compound  space group  system  theory  remark  result
MnHg2Sn2  Fmmm  -  MACE-MPA-0 (machine-learned potential)  -  bulk modulus 44 GPa
Ta6O  C2/m  -2% equibiaxial strain in (001)  DFT (PBE)  -  N(E) within ~0.2 eV of EF 0.522 states/eV per atom
Mg2Zn4SSe5  P3m1  -  PW91  -  electron effective mass m* 0.14 m_0
Ti3InO6  R3  -  DFT (PBEsol)  -  formation energy from the elements -2.59 eV per atom
CoNi2Ge6  I4/mmm  +1% biaxial strain in (001), no Poisson relaxation  MACE-MPA-0 (machine-learned potential)  -  strain energy 2.563 meV/atom; mean biaxial stress (tension positive) 2.532 GPa
InFeO3  R3c  spins ferromagnetic  DFT-LDA  doubtful  net magnetization 0.20 μB per atom
InVS2Se2  Cm  -  DFT-LDA  -  net magnetization 0.32 μB per atom
MgCd2STe2  Imm2  +2% biaxial strain in the (100) plane  DFT (PBE)  -  volume 32.3 Å³/atom
ZrMg  P4/mmm  in the PdMg lattice  PET-OMAD-S (machine-learned potential)  -  lowest optical phonon frequency at Γ (imaginary shown as negative) 375.1 cm^-1
V3B2  P4/mbm  +4.5% shear strain between [001] and [100]  TPSS  -  N(E) within ~0.2 eV of EF 0.356 states/eV per atom
ZrW3C4  R-3m  -  DFT (PBE)  -  computed E_gap 0.00 eV
Hf2TaC2N  P-3m1  -  MACE-MPA-0 (machine-learned potential)  -  volume 11.7 Å³/atom
Pd4Ni2Ge3  Amm2  -  DFT (PBE)  -  volume 14.5 Å³/atom
MoRu  Amm2  -  r2SCAN meta-GGA  -  N(E) within ~0.2 eV of EF 1.030 states/eV per atom
ordered Si0.5Ge0.5  Pmma  -  GW (G0W0@PBE)  -  computed direct band gap 1.115 eV
Sc2In3AlN6  Amm2  -  PET-MAD-S 1.6 (machine-learned potential)  -  formation energy from the elements -0.85 eV per atom